yttrium rhodium tin silicide Y3Rh9Sn3Si2 (space group P-62m)
functional: DFT-r2SCAN
lattice constant a: 9.751 angstrom
c: 3.488 angstrom

Au2Al intermetallic (space group I41/amd)
functional: DFT (LDA)
calculated band gap Eg: 0.00 eV
experiment: Au2Al (phase not stated): band gap = 0 eV (metallic, no gap)

CaPd4Ga2Al intermetallic (space group R-3m), neutral V_Ga, 32-atom supercell
functional: r2SCAN-L
remark: doubtful
electronic density of states near the Fermi level (within about 0.4 eV): 0.415 states/eV per atom

nickel boride Ni7B3 (space group P63mc), neutral C_i, 40-atom supercell
functional: DFT-r2SCAN
electronic density of states near the Fermi level (within about 0.4 eV): 0.508 states/eV per atom